First-principles data

## BaLa2In2S7 [Pbam]
r²SCAN results
C44: 32.3 GPa
C55: 35.3 GPa
C66: 25.0 GPa

## MgNi3Ge2 [P63/mmc]
r²SCAN results
V/N: 13.1 Å^3/atom

## ordered AgBr₁.₅Cl₀.₅ [Pm, no. 6]
r2SCAN+rVV10 results
Ag–Cl nearest-neighbor distance: 2.49 Å
Ag–Br nearest-neighbor distance: 2.59 Å

## BaAg₂AuZn [Imm2, no. 44]
r²SCAN results
unscreened Drude plasma frequency ħω_p: 4.86 eV
minimum unscreened ħω_p over polarizations: 4.46 eV
lowest plasmon frequency: 7.62 eV
negative of the ratio of the real to the imaginary part of the permittivity at 633 nm: 0.78
fraction of incident sunlight absorbed by an opaque specimen: 33 %
fraction of daylight transmitted by a 10-nm-thick film: 34 %

## Ba₃InP₃ [Cmce, no. 64]
r2SCAN+rVV10 results
average net Bader charge per Ba atom: 1.34 e
average net Bader charge per In atom: 0.71 e
average net Bader charge per P atom: -1.58 e

## HfTi₂PtN [P4/mmm, no. 123]
r²SCAN results
calculated E_g: 0.00 eV

## K₄TlLa₃S₈ [R3̄m, no. 166]
r2SCAN+rVV10 results
conduction-band effective mass parallel to the ab plane: 0.23 m_e
effective mass of electrons along the crystallographic c axis: 0.67 m_e

## ordered ScPtSb₀.₅As₀.₅ [Pm, no. 6]
HSE06 results
calculated E_g: 0.42 eV

## Pd₄CuAl [Cmmm, no. 65]
r²SCAN results
magnitude of the Al quadrupole coupling constant: 1.54 MHz
highest-frequency Al NQR line: 0.463 MHz

## ordered LaPd₂Sn₀.₅Si₁.₅ [P4̄m2, no. 115]
r²SCAN results
reflectivity for light of wavelength 450 nm: 43 %
reflectivity for light of wavelength 550 nm: 52 %
reflectivity for light of wavelength 633 nm: 52 %
reflectivity for light of wavelength 650 nm: 53 %

## ErZn3 [Pnma]
r²SCAN results
remark: metallic, and in good metals electrons carry most of the heat
B/G: 1.81
longitudinal wave speed c_L: 4.15 km s⁻¹
transverse speed of sound: 2.34 km s⁻¹
average acoustic velocity: 2.60 km s⁻¹
θ_Debye: 298 K
amorphous limit of the lattice thermal conductivity: 0.73 W/(m·K)

## TaRu₂Pd [P4/mmm, no. 123]
r²SCAN results
(ρλ)_max (worst transport axis): 9.68 ×10⁻¹⁶ Ω m²

## RaY₂NiO₅ [Immm, no. 71]
r2SCAN+U results
magnitude of the Ni quadrupole coupling constant: 50.0 MHz
highest-frequency Ni NQR line: 25.0 MHz

## Gd2PoS2 [P-3m1]
r2SCAN+rVV10 results
magnitude of m_s(Gd) with SOC: 6.94 Bohr magnetons

## Sr₂Cu₃In [Fmmm, no. 69]
r²SCAN results
average net Bader charge per Sr atom: 1.36 e
average net Bader charge per Cu atom: -0.67 e
average net Bader charge per In atom: -0.72 e

## BaPd₅Ag₇ [Imm2, no. 44]
r²SCAN results
interband part of Im ε(ω) at a photon energy of 0.5 eV: 64
interband part of Im ε(ω) at a photon energy of 0.75 eV: 58
interband part of Im ε(ω) at a photon energy of 1 eV: 36
interband part of Im ε(ω) at a photon energy of 1.25 eV: 22
interband part of Im ε(ω) at a photon energy of 1.5 eV: 16
interband part of Im ε(ω) at a photon energy of 2 eV: 13

## Pd₃Pt₂Sb [Cmmm, no. 65]
r²SCAN results
DOS(E_F): 0.63 per eV per atom

## La₄Sb₂Te [I4̄2d, no. 122]
r2SCAN+rVV10 results
main component V_zz of the EFG tensor at La: -5.42 ×10²¹ V/m²
La-site field-gradient asymmetry parameter: 0.44
magnitude of the La quadrupole coupling constant: 27.0 MHz
highest-frequency La NQR line: 5.67 MHz
main component V_zz of the EFG tensor at Sb: 5.54 ×10²¹ V/m²
Sb-site field-gradient asymmetry parameter: 0.33

## Na₃HfV₂Se₆ [C2/m, no. 12]
r2SCAN shifted to the HSE06 gap results
calculated onset–gap separation (E_onset − E_gap): 0.05 eV
direct-transition absorption onset at α = 10 × 10⁴ cm⁻¹: 1.36 eV
direct optical absorption coefficient α at λ = 589 nm: 0.34 per μm
limiting efficiency of a 0.5-micrometre-thick solar cell based on the direct absorption spectrum: 24.2 %

## LaHfAs₂ [R3̄m, no. 166]
r²SCAN results
Drude plasma frequency: 4.44 eV
rms electron group velocity at E_F: 6.74 ×10⁵ m/s
resistivity–mean free path product (ρλ): 17.5 ×10⁻¹⁶ Ω m²
lowest Drude plasma frequency: 4.35 eV
Drude plasma energy (maximum over directions): 4.49 eV
ρ × λ (best axis): 17.2 ×10⁻¹⁶ Ω m²

## Cu₂FeGeS₄ [I4̄, no. 82]
r²SCAN results
shear elastic modulus: 35.2 GPa
E: 92.3 GPa
Poisson's ratio (μ): 0.31
crystallographic density D_x: 4.32 g/cc
modulus of hydrostatic compression: 81.1 GPa
universal anisotropy factor A_U: 0.87
measured: Cu2FeGeS4 (tetragonal, I-42m): density = 4.26 g/cm³ (X-ray density)

## SrAu₂Si₂ [I4/mmm, no. 139]
r²SCAN results
(ρλ)_max (worst transport axis): 15.3 ×10⁻¹⁶ Ω m²

## TiZn [Pmma]
r²SCAN results
reflectivity for light of wavelength 450 nm: 54 %
reflectivity for light of wavelength 550 nm: 57 %
reflectivity for light of wavelength 633 nm: 55 %
reflectivity for light of wavelength 650 nm: 54 %

## N2BrCl [C2/c]
HSE06 results
calculated E_g: 3.29 eV